DFT results

Co-Ag compound CoAg (P6̄m2), Ag-site Cd (CdAg) (next to 9 Ag and 3 Co), on 1 of 27 sublattice sites / r2SCAN (remark: doubtful: the cells may differ in a second way, such as a distortion that only some of them made, so their differences needn't come from the stated change) / electronic DOS in a window of about ±0.4 eV centered on the Fermi energy 0.594 states/eV per atom / spin polarisation near the Fermi level -56.48 % / cell spin magnetic moment 51.96 Bohr magnetons / highest spin moment of any atom 2.117 Bohr magnetons
Zr₃Ta₄C₇ (zirconium tantalum carbide) (P1̄), neutral vacant Zr site (VZr) (site 2 of 2), 42-atom host supercell / r2SCAN / electronic DOS in a window of about ±0.4 eV centered on the Fermi energy 0.258 states/eV per atom
Mg-Au-Ag compound MgAu₆Ag (P6̄m2), neutral H interstitial (Hᵢ), 24-atom host supercell / PBEsol / electronic DOS in a window of about ±0.4 eV centered on the Fermi energy 0.301 states/eV per atom
SnGe2 (I41/amd), As substituting for Sn, 1 in 10 / r2SCAN / electronic DOS in a window of about ±0.4 eV centered on the Fermi energy 0.147 states/eV per atom
NaUO4 (R-3m), neutral O vacancy (4-fold site), 24-atom cell / LDA+U (remark: doubtful) / electronic DOS in a window of about ±0.4 eV centered on the Fermi energy 0.479 states/eV per atom / spin polarisation near the Fermi level -35.38 %
Cu3Ge (P63/mmc), Li substituting for Cu, 1 in 18 / PBEsol / electronic DOS in a window of about ±0.4 eV centered on the Fermi energy 0.270 states/eV per atom
Co3PtAl4 (P4/mmm), Ni substituting for Co (site 3 of 3), 1 in 12 / HISS / electronic DOS in a window of about ±0.4 eV centered on the Fermi energy 0.203 states/eV per atom
MgTiCu4 (F-43m), neutral Mg vacancy, 24-atom cell / r2SCAN / electronic DOS in a window of about ±0.4 eV centered on the Fermi energy 0.667 states/eV per atom
Mo₃TaSe₄Te₄ (Cm), neutral vacant Mo site (VMo) (site 1 of 3), 24-atom host supercell / HISS / electronic DOS in a window of about ±0.4 eV centered on the Fermi energy 0.223 states/eV per atom
Rh-Pt-Zn compound RhPt₂Zn (Cmmm), Rh-site Ni (NiRh), on 1 of 8 sublattice sites / BEEF-vdW / electronic DOS in a window of about ±0.4 eV centered on the Fermi energy 0.782 states/eV per atom
Ba2MgCu3As4 (P-4m2) / r2SCAN+rVV10+SOC / electronic DOS in a window of about ±0.4 eV centered on the Fermi energy 0.213 states/eV per atom
Sr-Ag-Pt compound Sr₁₂Ag₃Pt (R3̄) / PBEsol / electronic DOS in a window of about ±0.4 eV centered on the Fermi energy 0.816 states/eV per atom / energy of mixing ΔE_mix (reference states: Sr₃Pt and Sr₃Ag, both in space group R3̄c) -5.334 meV atom⁻¹
Sn₅BiSe₆ (tin bismuth selenide) (C2/m) / PBEsol / electronic DOS in a window of about ±0.4 eV centered on the Fermi energy 0.295 states/eV per atom
Pd₄Ru₄Sb₃As (P4̄3m) / optB86b-vdW / electronic DOS in a window of about ±0.4 eV centered on the Fermi energy 0.600 states/eV per atom / energy of mixing ΔE_mix (reference states: RuPdSb and RuPdAs, both in space group F4̄3m) 4.519 meV atom⁻¹
Cu₃AsS₄ (P4̄3m), As-site B (BAs), on 1 of 4 sublattice sites / AM05 / electronic DOS in a window of about ±0.4 eV centered on the Fermi energy 0.469 states/eV per atom
Sn₂Hf₃Se₅Te₅ (P1), neutral vacant Se site (VSe) (site 5 of 5), 30-atom host supercell / rVV10 / electronic DOS in a window of about ±0.4 eV centered on the Fermi energy 0.306 states/eV per atom
Ru-Rh-Co compound Ru₃Rh₄Co₇ (P3m1) / r2SCAN / electronic DOS in a window of about ±0.4 eV centered on the Fermi energy 1.008 states/eV per atom / spin polarisation near the Fermi level -20.48 % / highest spin moment of any atom 2.046 Bohr magnetons
CaRuCoSi₂ (calcium ruthenium cobalt silicide) (I4̄m2) / r2SCAN+rVV10 / electronic DOS in a window of about ±0.4 eV centered on the Fermi energy 0.471 states/eV per atom
CdSb₂ (cadmium antimonide) (I4₁22), Sb-site Pb (PbSb), on 1 of 16 sublattice sites / PBEsol / electronic DOS in a window of about ±0.4 eV centered on the Fermi energy 0.304 states/eV per atom
Ba₃ScTi₂O₉ (barium scandium titanium oxide) (P3̄m1), neutral Sc antisite on the Ti site (ScTi), 30-atom host supercell / vdW-DF-C09 / electronic DOS in a window of about ±0.4 eV centered on the Fermi energy 0.641 states/eV per atom / highest spin moment of any atom 0.008 Bohr magnetons
Mn3Se4Te2 (P3m1), P substituting for Se (site 3 of 4), 1 in 16 / r2SCAN+rVV10 / electronic DOS in a window of about ±0.4 eV centered on the Fermi energy 0.346 states/eV per atom / spin polarisation near the Fermi level 62.04 % / cell spin magnetic moment 36.36 Bohr magnetons / highest spin moment of any atom 3.558 Bohr magnetons
HgCrF₆ (mercury chromium fluoride) (R3̄) / PBEsol / electronic DOS in a window of about ±0.4 eV centered on the Fermi energy 0.486 states/eV per atom / spin polarisation near the Fermi level 100 % / highest spin moment of any atom 1.689 Bohr magnetons
Y-Pd-Zn compound YPd₄Zn₈ (C2/m), Zn-site Cd (CdZn) (12-fold site), on 1 of 16 sublattice sites / SOGGA / electronic DOS in a window of about ±0.4 eV centered on the Fermi energy 0.444 states/eV per atom
NpS₂ (neptunium sulfide) (P4/nmm) / PBEsol / electronic DOS in a window of about ±0.4 eV centered on the Fermi energy 1.883 states/eV per atom / spin polarisation near the Fermi level 84.52 % / highest spin moment of any atom 3.254 Bohr magnetons
Ir₅Ge₇ (iridium germanide) (I4mm) / HSE06 / electronic DOS in a window of about ±0.4 eV centered on the Fermi energy 0.320 states/eV per atom
W₃TaS₅Te₃ (Pm) / r2SCAN+rVV10 / electronic DOS in a window of about ±0.4 eV centered on the Fermi energy 0.367 states/eV per atom
La₂CoNiO₆ (lanthanum cobalt nickel oxide) (R3̄), Ni-site Sn (SnNi), on 1 of 4 sublattice sites / PBEsol (remark: doubtful: the moment doesn't fit the electron count, so bands are partly filled on this k-mesh) / electronic DOS in a window of about ±0.4 eV centered on the Fermi energy 0.477 states/eV per atom / spin polarisation near the Fermi level -45.20 % / cell spin magnetic moment 7.109 Bohr magnetons / highest spin moment of any atom 1.151 Bohr magnetons
Zr₂ZnSi (zirconium zinc silicide) (C2) / PBEsol / electronic DOS in a window of about ±0.4 eV centered on the Fermi energy 0.669 states/eV per atom
Si₇C₃ (I4̄m2), neutral vacant Si site (VSi) (site 3 of 4), 50-atom host supercell / HSE06 / electronic DOS in a window of about ±0.4 eV centered on the Fermi energy 0.029 states/eV per atom
Zr-Pd-Al compound Zr₂Pd₉Al (P4/mmm), neutral Al antisite on the Pd site (AlPd) (site 3 of 4), 24-atom host supercell / r2SCAN+SOC / electronic DOS in a window of about ±0.4 eV centered on the Fermi energy 0.428 states/eV per atom
Y₅Ir₂Sb (yttrium iridium antimonide) (I4/mcm), Y-site La (LaY) (3-fold site), 10% La doping / SCAN / electronic DOS in a window of about ±0.4 eV centered on the Fermi energy 0.824 states/eV per atom
ReMo₃S₇Te (Pm), neutral vacant S site (VS) (site 2 of 7), 24-atom host supercell / rVV10 / electronic DOS in a window of about ±0.4 eV centered on the Fermi energy 0.441 states/eV per atom / spin polarisation near the Fermi level 3.41 % / cell spin magnetic moment 0.439 Bohr magnetons / highest spin moment of any atom 0.140 Bohr magnetons